Within r²SCAN on r²SCAN+rVV10 geometries, reacted ZrCl4 (split into Cl3Zr (on Si) and Cl (on Si)) on bare Si(111), with adatoms and rest atoms (2×2) (coverage 0.65 per nm²) (remark: the real surface's full reconstruction is left out; other products may be lower) is found to have a vacuum level (VL) shift due to the adsorbate, referenced to the adsorbate-free surface of 0.46 eV.
a wurtzite GaN (0001) slab model (space group P63mc, 6 cation layers, no substrate) (2×2 cell, with 1 × (Cl⁻ added on the positive face and H⁺ added on the negative face) per 35 Å² cell) was studied in r²SCAN+rVV10 (remark: not checked against measurements; without spin, though a triplet is lower in r2SCAN+rVV10; it may have no barrier to the lower form; only metastable), where its percentage change from bulk in the separation of cation layers 1 and 2 (labelled from the positively polarised face) equals -0.9 %, its percentage change from bulk in the separation of cation layers 2 and 3 (labelled from the positively polarised face) equals -0.3 %, its percentage change from bulk in the separation of cation layers 3 and 4 (labelled from the positively polarised face) equals -0.6 %, its percentage change from bulk in the separation of cation layers 4 and 5 (labelled from the positively polarised face) equals -0.5 % and its percentage change from bulk in the separation of cation layers 5 and 6 (labelled from the positively polarised face) equals 0.0 %.